Computed values

formula	system	functional	IP [eV]	observed
cubic AlAs	(110) surface, 6.0-Å-thick slab	PBE	5.36	AlAs (F-43m): ionisation energy 6 eV